At the r2SCAN+rVV10 level, the reaction H(g) + H* → H2(g) (abstraction by a radical) at a surface Si atom on H:3C-SiC(001) (2×1 reconstruction) (A = 1.52 nm² per surface cell) shows a zero-point correction to ΔE_rxn, from the separated reactants to the separated products of 0.04 eV.
At the r2SCAN+rVV10 level, the etch step H(g) → H (on the site's neighbour Ge), with the surface's Ge-Ge parted (the first reaction of H• near the Ge-Ge back bond of (*Ge)2GeH2; once the site has reacted with 1 H2) on (100) germanium with a 2×1 dimer reconstruction and every dimer atom singly H-terminated (simulation cell of 1.28 nm²) shows a change in zero-point energy from the separated reactants to the product of 0.18 eV.
According to r2SCAN+rVV10, the etch step (*Si)SiF3 + *Ge-F → *Si-*Ge + SiF4(g), where the two that stay were already bonded before the step (SiF4 leaving, with a neighbour's F; once the site has reacted with 2 F2) on Si0.5Ge0.5(100)-(2×1):F (one F per dimer atom) (1.22 nm² cell, at the silicon atom that initially has bonds of 1.56, 1.58 and 1.60 Å to fluorine and 2.33 Å to silicon and loses the 2.33 Å bond) (remark: may include the relief of strain in an etched pit; one random arrangement of the alloy) has a zero-point vibrational energy correction to the reaction energy, products at infinite separation of -0.03 eV.
At the r2SCAN+rVV10 level, the ligand transfer O* + Hacnac → O-H* + acnac* (acnac = 4-iminopent-2-en-2-olate), which hands acnac to a top Y atom (originally bonded to 5 O) on (111)-oriented bixbyite Y2O3 with a clean surface (surface area of 1.94 nm² per cell) (remark: the ligand ends on another atom) shows a zero-point vibrational energy correction to the reaction energy, separated reactants to product of -0.02 eV.
At the r2SCAN+rVV10 level, the etch step (*Si)3SiCl + F(g) → Si-F-Si, with the radical bridging the two atoms whose bond has parted (F• breaking the Si-Si back bond) on Si(111), with one Cl on each top Si atom (1.15 nm² cell) (remark: its electronic state is in doubt) shows a zero-point vibrational energy correction to the reaction energy, separated reactants to product of 0.06 eV.
According to r2SCAN+rVV10, the reaction Al(CH3)2* → AlCH3* + CH3* (decomposition of an adsorbed fragment; the group's CH3 moves to a surface In atom that is bonded to its site, and its Al atom bonds to a surface P atom that is two bonds from its site) at two bonded surface atoms (In-CH3 and P-Al(CH3)2) on otherwise clean InP(110) surface (A = 1.47 nm² per surface cell) (remark: the initial surface has a lower form; the surface rearranged as it relaxed) has a zero-point vibrational contribution to the energy of reaction of 0.00 eV.
According to r2SCAN+rVV10, the ligand transfer F* + TiCl4 → Cl* + TiFCl3, which hands Cl to a top Mg atom (originally bonded to 5 F) on MgF2(110) (surface area of 1.58 nm² per cell) (remark: the ligand ends on another atom) has a change in zero-point energy from the separated reactants to the separated products of 0.00 eV.
At the r2SCAN+rVV10 level, the ligand transfer F* + Sn(acac)2 → acac* + SnF(acac), which hands acac to a top Sn atom (originally bonded to 5 O and 1 F) on fluorinated rutile SnO2(110), with 9.3 F per nm² (1.29 nm² cell) (remark: sensitive to the slab's thickness) shows a change in zero-point energy from the separated reactants to the separated products of 0.00 eV.
At the r2SCAN+rVV10 level, the etch step *InCl2 + Cl2(g) → *InCl2-Cl + Cl (on 1 As) (Cl2 splitting its Cl-Cl bond; once the site has reacted with 2 Cl2) on bare InAs(110) surface (surface area of 1.57 nm² per cell) (remark: other bonds change too; the product isn't quite the equation's) shows a zero-point vibrational energy correction to the reaction energy, separated reactants to product of 0.03 eV.